rev-vdW-DF2 predicts that Ta* on Al-terminated Al3Ta(110) (* = surface-bound atom) has a shortest bond from adsorbate Ta to surface Ta of 2.50 angstrom and a nearest-neighbour Ta_ads–Al_surf distance of 2.74 angstrom.